tetragonal HfO₂, shear strain of +3% between the [001] and [100] directions by PET-OMat-S (machine-learned potential) => lowest optical phonon frequency at Γ (imaginary shown as negative) 56.15 cm^-1
ordered Mg₀.₅Zn₀.₅O in P4̄m2 by DFT-PBE => lowest optical phonon frequency at Γ (imaginary shown as negative) 181.3 cm^-1
Al₂NP in P3m1, in the unit cell of Ga₂NP by DFT-PBE => lowest optical phonon frequency at Γ (imaginary shown as negative) 150.8 cm^-1
NiSi in Pmmn, (010) biaxial strain, ε∥ = +3.6%, ε⊥ = 0 by SevenNet-0 (machine-learned potential) (remark: doubtful: it relaxed to a cell whose proportions differ from the given one's by over 8%) => lowest optical phonon frequency at Γ (imaginary shown as negative) 126.1 cm^-1
FeAlO₃ in R32, pressure: 4 GPa by DFT-PBEsol => lowest optical phonon frequency at Γ (imaginary shown as negative) 216.7 cm^-1
La2FeAlO6 in R-3 by PET-OMat-S (machine-learned potential) => lowest optical phonon frequency at Γ (imaginary shown as negative) 46.42 cm^-1
AlBNP in P3m1 by DFT (LDA) => lowest optical phonon frequency at Γ (imaginary shown as negative) 184.8 cm^-1
In₄Al₂As₃Sb₃ in P3m1 by PET-OMat-S (machine-learned potential) => lowest optical phonon frequency at Γ (imaginary shown as negative) 24.90 cm^-1
BaNiSTe in Pmm2 by PET-OMat-S (machine-learned potential) => lowest optical phonon frequency at Γ (imaginary shown as negative) -114.7 cm^-1
ordered GeS₀.₅Se₀.₅, sheet by PET-OMat-S (machine-learned potential) (remark: doubtful: it relaxed to a cell whose proportions differ from the given one's by over 8%) => lowest optical phonon frequency at Γ (imaginary shown as negative) 74.03 cm^-1
ordered In₀.₂₅Ga₀.₇₅Te₀.₂₅Se₀.₇₅ in P3m1, -1.5% equibiaxial strain in (0001) by PBE+D3(BJ) => lowest optical phonon frequency at Γ (imaginary shown as negative) 18.47 cm^-1
ordered Mg₀.₅Cd₀.₅Se₀.₇₅Te₀.₂₅ in P3m1 by DFT (LDA) => lowest optical phonon frequency at Γ (imaginary shown as negative) 27.92 cm^-1
ordered PdSi₀.₂₅Ge₀.₇₅ in Pm by PET-OMat-S (machine-learned potential) => lowest optical phonon frequency at Γ (imaginary shown as negative) 83.90 cm^-1
rhombohedral BaTiO₃, -1.5% [0001] uniaxial strain by RPBE => lowest optical phonon frequency at Γ (imaginary shown as negative) 137.5 cm^-1, average ε∞ 5.289, zero-frequency electronic refractive index (directional average) 2.300, double refraction (ne − no) -0.172; vs experiment: BaTiO3 (phase not stated): size of the birefringence 0.056 (single crystal, at 546 nm, flux-grown, ferroelectric phase); unstrained BaTiO3 (P4mm): electronic permittivity 5.8 (square of refractive index), refractive index 2.365 (at 546 nm)
ZrSiS in P4/nmm by AM05 => lowest optical phonon frequency at Γ (imaginary shown as negative) 134.7 cm^-1
HfSi₅N₈ in R3̄m by MACE-MPA-0+D3(BJ) (machine-learned potential) => lowest optical phonon frequency at Γ (imaginary shown as negative) 120.9 cm^-1
MoZrN₂ in P4/mmm by vdW-DF => lowest optical phonon frequency at Γ (imaginary shown as negative) -120.0 cm^-1
PtCu₅Al₂ in R3̄m by EAM (force field) => lowest optical phonon frequency at Γ (imaginary shown as negative) 68.34 cm^-1
Pb₄C₃Ge in P4̄m2 by DFT-PBEsol => lowest optical phonon frequency at Γ (imaginary shown as negative) 29.93 cm^-1
KMgSb in P4/nmm, in the unit cell of KMgBi by DFT-r2SCAN => lowest optical phonon frequency at Γ (imaginary shown as negative) 77.66 cm^-1
MoSe₂, sheet, +1% in-plane uniaxial strain perpendicular to the shortest lattice vector by PET-OMAD-S (machine-learned potential) => lowest optical phonon frequency at Γ (imaginary shown as negative) 161.7 cm^-1
rutile WO₂ by DFT-PBEsol => lowest optical phonon frequency at Γ (imaginary shown as negative) 137.1 cm^-1
Re₂Pb in I4/mmm by PET-OMAD-S (machine-learned potential) => lowest optical phonon frequency at Γ (imaginary shown as negative) 44.24 cm^-1
willemite-II Si₃N₄, (001) biaxial strain, ε∥ = +3%, ε⊥ = 0 by DFT-PBE => lowest optical phonon frequency at Γ (imaginary shown as negative) 273.5 cm^-1, average ε∞ 4.839; vs experiment: unstrained Si3N4 (amorphous): electronic permittivity 3.8
SrMg2In in P4/mmm by PET-MAD-S 1.6 (machine-learned potential) (remark: doubtful: it relaxed to a cell whose proportions differ from the given one's by over 8%) => lowest optical phonon frequency at Γ (imaginary shown as negative) 89.21 cm^-1
InAlS₃ in R3̄ by PET-OMAD-S (machine-learned potential) => lowest optical phonon frequency at Γ (imaginary shown as negative) 72.65 cm^-1
LiInHf₂O₆ in Pmm2 by MACE-MPA-0 (machine-learned potential) => lowest optical phonon frequency at Γ (imaginary shown as negative) -131.3 cm^-1
B2PN, sheet, -1.5% biaxial strain in its plane by MACE-MPA-0 (machine-learned potential) (remark: doubtful: it relaxed to a cell whose proportions differ from the given one's by over 8%) => lowest optical phonon frequency at Γ (imaginary shown as negative) -87.64 cm^-1
ordered Sn₀.₅Ge₀.₅ in C2/m, (001) biaxial strain, ε∥ = +2.25%, ε⊥ = 0 by PET-OMAD-S (machine-learned potential) => lowest optical phonon frequency at Γ (imaginary shown as negative) 41.60 cm^-1
purple plague (AuAl₂) in Fm3̄m, -0.5% [111] uniaxial strain by DFT-r2SCAN => lowest optical phonon frequency at Γ (imaginary shown as negative) 230.8 cm^-1
ordered InP₀.₅As₀.₅ in P3m1 by PBE+D4 => lowest optical phonon frequency at Γ (imaginary shown as negative) 41.39 cm^-1
fluorite-type SrF₂ by revPBE => lowest optical phonon frequency at Γ (imaginary shown as negative) 178.2 cm^-1